Simulation summary

According to r2SCAN+D4, Li3H(OH)2 (P21/m) has an E_f of -1.33 eV/atom. At the G0W0 from r2SCAN level, CsRb(N3)2 (P4/mcc) (gap: G0W0) shows a computed minimum direct G0W0 band gap without excitonic effects of 7.41 eV. At the r2SCAN+rVV10 level, CaZn(AsO4)(OH) (P212121) shows a dn_avg/dP of 2.65 10⁻³ per GPa, a highest photoelastic stress coefficient of 3.8 per TPa, a largest longitudinal-mode acousto-optic figure of merit of 0.88 10⁻¹⁵ s³/kg and a maximum Brillouin figure of merit n⁷p²/(ρv) of 58.0 10⁻⁹ m² s/kg. At the r2SCAN+rVV10 level, KNa2NiSi3 (potassium sodium nickel silicide) (Cmcm) shows a crystal density of 2.35 g/cm3, a cohesion energy of 3.33 eV/atom and an electronic DOS g(EF) of 0.176 per eV per atom. According to r2SCAN, LuSF (P4/nmm) has a magnetic moment of 0.00 Bohr magnetons per atom. According to r2SCAN+rVV10, RbMn2PSe (I4mm) has a magnetic moment of 0.00 Bohr magnetons per atom. At the r2SCAN level, Ti2CuBe16 intermetallic (R3m) shows a volume per atom of 9.0 A^3/atom. At the r2SCAN+rVV10 with independent particles and HSE06's gap, where absorption reaches 1 per μm level, GaSn2Br5 (gallium tin bromide) (P-1) (remark: by direct transitions alone, 0.17 eV above the indirect gap) shows an optical absorption edge taken at α = 1 μm⁻¹ of 3.28 eV.